Computed values

(001)-oriented CaMg₂Cu₂ surface [C2/m], 10.0 Å film | HSE06 | calculated band-gap energy 0.00 eV
Ba₅Ca [P-62m] | HSE12s | calculated band-gap energy 0.00 eV
W₂Mo₂Se₅Te₃ [Pm], neutral Se-on-Te antisite (Se_Te) (site 1 of 3), 24-atom cell | LDA | calculated max. energy gap near E_F 0.805 eV | calculated HOMO-LUMO gap 0.805 eV
InGa₃Sb₄ [Pm], Ge substituting for Ga (Ge_Ga) (site 2 of 3), 1 in 12 | PBEsol (remark: doubtful) | substitution energy 0.82 eV
CrGaB₂O₆ [R-3], Si substituting for B (Si_B), 1 in 8 | HSE06 (remark: doubtful) | calculated max. energy gap near E_F 1.920 eV
HfMo₂O₈ [P-3m1] | rev-vdW-DF2 | hole effective mass (harmonic mean over directions) 3.295 m₀
(001)-oriented Ta₅Mo₂ surface [C2/m], 21.5 Å film | r2SCAN | work function 3.74 eV
MnBiS₂Cl [Pnma] | r2SCAN (remark: not the ground state) | net magnetic moment μ 1.00 μB per atom